PbCa3F8 (space group Pm-3m), O incorporated on the F sublattice, 1 in 16 | HSE06@PBE | theoretical widest gap near the Fermi level 4.083 eV | theoretical gap between filled and empty levels 1.856 eV | net spin moment of the cell 1 μB | largest spin moment on one atom 0.284 μB
Zn3Mg4O7 (space group R-3m), Al incorporated on the Zn sublattice (site 2 of 2), 11.1% Al | DFT-PBE | theoretical widest gap near the Fermi level 1.857 eV | theoretical gap between filled and empty levels 0.000 eV
NiSb2O4 (space group P4_2/mbc), neutral Ni-site vacancy, 28-atom cell | DFT (LDA) (remark: not the ground state) | theoretical widest gap near the Fermi level 0.269 eV | theoretical gap between filled and empty levels 0.269 eV
PtK2F6 (space group P-3m1) | HSE06@PBE | theoretical widest gap near the Fermi level 4.849 eV | theoretical gap between filled and empty levels 4.849 eV
BaLiH3 (space group Pm-3m), neutral H-site vacancy, 40-atom cell | DFT-HSE06 | theoretical widest gap near the Fermi level 1.791 eV | theoretical gap between filled and empty levels 0.758 eV | net spin moment of the cell 1 μB | largest spin moment on one atom 0.028 μB
GeSi2O6 (space group C2), neutral Si-site vacancy, 36-atom cell | HSE06@PBE | theoretical widest gap near the Fermi level 2.624 eV | theoretical gap between filled and empty levels 1.983 eV | net spin moment of the cell 4 μB | largest spin moment on one atom 0.607 μB
ordered AlP0.5Sb0.5 (space group P-4m2), neutral Sb antisite on the P site, 32-atom cell | LAK | theoretical widest gap near the Fermi level 1.303 eV | theoretical gap between filled and empty levels 1.303 eV
ordered Sc0.25In0.25Al0.5N (space group R-3m), Si incorporated on the Al sublattice, 12.5% Si | DFT-PBE | theoretical widest gap near the Fermi level 1.258 eV | theoretical gap between filled and empty levels 0.000 eV